First-principles data

Crystal & Space group & System & Functional & Net spin on all the In atoms [electrons] & Net spin on all the Ni atoms [electrons] & Net spin on all the Si atoms [electrons] \\
\hline
diamond cubic Si & Fd-3m & In on Si's site next to interstitial Ni, charge 0, spin 1/2, about Cs symmetry & DD-PBE0 on HSE06 geometries & 0.10 & 0.24 & 0.66 \\